{"formula": "Rb3AsO4", "sg": "#173", "xc": "SevenNet-0 (machine-learned potential)", "remark": "without LO-TO splitting", "highest-frequency Γ mode without LO–TO splitting [1/cm]": 764}
{"formula": "V2NSb", "sg": "#194", "xc": "TPSS", "DOS near E_F (about ±0.2 eV) [states/eV per atom]": 1.150}
{"formula": "LiZn2AlO4", "sg": "#121", "xc": "TASK", "conduction-band effective mass [m₀]": 0.39}
{"formula": "V3Nb3Ir2", "sg": "#155", "xc": "DFT (PBEsol)", "ΔE_f [eV/atom]": -0.42}
{"formula": "BaZrO3", "sg": "R-3c", "xc": "HSE06 hybrid DFT", "a [Å]": 5.929, "unit cell dimension c [Å]": 14.52, "mass density [g/cc]": 6.231, "lab value": "BaZrO3 (perovskite type, Pm-3m): density = 6.232 g/cm³ (X-ray cell volume)"}
{"formula": "AcSCl", "sg": "#216", "case": "+1% (111) biaxial strain", "xc": "DFT (PBEsol)", "cell volume per atom [Å3/atom]": 28.3}
{"formula": "LaFBr2", "sg": "#194", "case": "uniaxially strained by -1.5% along [11-20]", "xc": "r2SCAN+D3(BJ)", "calculated smallest valence-to-conduction band gap at the same k-point [eV]": 4.134}
{"formula": "NbIrAgPt", "sg": "#47", "case": "using the NbIrRhPt cell parameters", "xc": "HSE03", "DOS near E_F (about ±0.2 eV) [states/eV per atom]": 0.796, "mean Fermi speed [10⁵ m/s]": 3.655}
{"formula": "ordered Mg0.75Cd0.25Te0.5S0.5", "sg": "#35", "xc": "DFT-LDA", "bulk modulus [GPa]": 50}
{"formula": "Cs2CaH2F2", "sg": "#139", "case": "pressure: 4 GPa", "xc": "HSE06 hybrid DFT", "calculated smallest valence-to-conduction band gap at the same k-point [eV]": 4.576}
{"formula": "rock-salt PbSe", "sg": "Fm-3m", "case": "+6.75% shear strain between [110] and [001]", "xc": "DFT-LDA", "frequency of the lowest Γ-point optical mode (negative values denote imaginary frequencies) [1/cm]": 54.14}
{"formula": "MgCd2SSe2", "sg": "#156", "xc": "MVS", "hole effective mass (harmonic mean over directions) [m₀]": 0.638}